Calculated properties

## HfSi (Pnma, no. 62), Si_Hf–V_Hf defect complex
PBEsol results
remark: the same calculation in r2SCAN missed its lab check on diffusion in compounds
defect formation energy (effective), E_f^eff, for the on-stoichiometry crystal at 300 °C: 5.27 eV

## Al₂Ti (Cmmm, no. 65), Al_Ti–V_Ti defect complex, cell chosen so that a < b
RPBE results
remark: the same calculation in r2SCAN missed its lab check on diffusion in compounds; uses lower magnetic states in which it wasn't relaxed
defect formation energy (effective), E_f^eff, for the on-stoichiometry crystal at 300 °C: 2.18 eV

## the Ti vacancy on Al-terminated L10 TiAl(100), ideal cut, lowest-energy termination
RPBE results
remark: not checked against measurements; its lowest form is Al vacancy plus Al on Ti's site; uses lower magnetic states in which it wasn't relaxed
effective formation energy at 300 °C relative to the stoichiometric bulk crystal: 1.13 eV

## Al₂Au (Fm-3m, no. 225), Au_Al–V_Al defect complex
r²SCAN results
remark: this method missed its lab check on diffusion in compounds
defect formation energy (effective), E_f^eff, for the on-stoichiometry crystal at 300 °C: 2.92 eV

## vacant Hf site on the Al/Hf-terminated (001) facet of HfAl (structure type CrB), bulk-truncated surface
r²SCAN results
remark: not checked against measurements; its lowest form is Al vacancy plus Al on Hf's site; uses lower magnetic states in which it wasn't relaxed; this ideal face wouldn't be stable in equilibrium
effective formation energy at 300 °C relative to the stoichiometric bulk crystal: 0.75 eV

## Y atom adsorbed on Y-terminated C15-Al₂Y(100), bulk-truncated surface, most stable termination
PBEsol results
remark: not checked against measurements; its lowest form is Y on Al's site plus Al adatom; this ideal face wouldn't be stable in equilibrium
effective formation energy at 300 °C relative to the stoichiometric bulk crystal: 0.45 eV

## SiZr (Cmcm, no. 63), Zr_Si–V_Si defect complex
r²SCAN results
remark: this method missed its lab check on diffusion in compounds
defect formation energy (effective), E_f^eff, for the on-stoichiometry crystal at 300 °C: 5.76 eV

## vacant Si site on the Ru/Si-terminated (110) facet of RuSi (structure type CsCl), bulk-truncated surface
RPBE results
remark: not checked against measurements
effective formation energy at 300 °C relative to the stoichiometric bulk crystal: 2.16 eV

## Al adatom on RuAl(110) (CsCl prototype, Al/Ru termination), bulk-truncated surface
RPBE results
remark: not checked against measurements; uses lower magnetic states in which it wasn't relaxed
effective formation energy at 300 °C relative to the stoichiometric bulk crystal: 0.39 eV

## Al atom adsorbed on Al/Cu-terminated CuAl(20-1) (C2/m phase), β = 125° unit cell, top atoms displaced to the lowest-energy structure found in the original surface cell
PBEsol results
remark: not checked against measurements; this form of the face wouldn't be stable in equilibrium
effective formation energy at 300 °C relative to the stoichiometric bulk crystal: 0.32 eV

## Si₂Zr (Cmcm, no. 63), zirconium–silicon divacancy
PBEsol results
remark: the same calculation in r2SCAN missed its lab check on diffusion in compounds
defect formation energy (effective), E_f^eff, for the on-stoichiometry crystal at 300 °C: 2.76 eV

## Al₄Ca (I4/mmm, no. 139), Caᵢ
r²SCAN results
remark: not checked against measurements
defect formation energy (effective), E_f^eff, for the on-stoichiometry crystal at 300 °C: 3.89 eV